First-principles data

crystal	symmetry	case	functional	result
ZrTaC2	P-3m1	-	HSE06	formation enthalpy -0.89 eV/atom
Mo4WAl	C2/m	-2% biaxial strain parallel to (001)	r²SCAN	volume 15.1 A^3/atom
Mg2AlTaO6	R3	-	PBEsol	wavenumber of the lowest-lying optical phonon at the Brillouin zone centre (negative if imaginary) 197.1 cm⁻¹; mean high-frequency relative permittivity 3.996; n_avg (long-wavelength limit, mean over directions) 1.999; linear birefringence (e-ray index minus o-ray index) -0.007
RbCaSbBr6	P-31m	-	PET-OMat-S (machine-learned potential)	S-wave velocity of the polycrystalline material 1.153 km/s; Debye characteristic temperature from elastic data 112.8 K